DFT results

Crystal, Symmetry, Method, P–neighbour distance averaged over the 3 closest atoms [angstrom], Sb–neighbour distance averaged over the 3 closest atoms [angstrom]
Mg2 Na2 P1 Sb1, No. 8, r²SCAN, 2.525, 2.754